First-principles data

Crystal & Space group & Case & Theory & Remark & Result & experiment \\
\hline
rock salt NZr & - & - & GGA-PBE & - & formation energy -1.81 eV atom⁻¹ & formation enthalpy -365.5 kJ/mol (B1) \\
In₂NP & Pmc2₁ & +1% uniaxial strain along [100] & SevenNet-l3i5+D3(BJ) (machine-learned potential) & - & lowest optical phonon frequency at Γ (imaginary shown as negative) 58.74 cm⁻¹ & - \\
Ge₇Si & Pmm2 & +1% biaxial strain in the (100) plane & GGA-PBE & - & d_max from Ge to its first coordination shell 2.519 angstrom; out-of-plane strain normal to (100) -0.503 % & - \\
zirconium titanium oxide ZrTiO₄ & Cmmm & +4.5% shear strain between [100] and [010] & rigid-ion Morse (force field) & - & lowest optical phonon frequency at Γ (imaginary shown as negative) 182.1 cm⁻¹ & - \\
zinc lead oxide ZnPbO₂ & P4mm & - & PBE0@PBE & - & theoretical Eg (direct) 2.627 eV & - \\
Ge₂O₈SiSn & C2/m & -0.5% biaxial strain in the (001) plane & r²SCAN & - & lattice constant a 8.738 angstrom; lattice parameter b 5.823 angstrom; unit-cell parameter c 4.494 angstrom; volumetric mass density 6.103 g cm⁻³; mean nearest-neighbour distance 1.838 angstrom; shortest O nearest-neighbour distance 1.767 angstrom & - \\
aluminum vanadium selenide AlVSe₄ & Cmmm & at 5 GPa & PET-OMat-S (machine-learned potential) & - & V/N 20.6 Å^3/atom & - \\
potassium gold chloride K₂AuCl₃ & P3̄m1 & - & GGA-PBE & doubtful: it includes the strain energy of another functional's geometry & formation energy -1.24 eV atom⁻¹ & - \\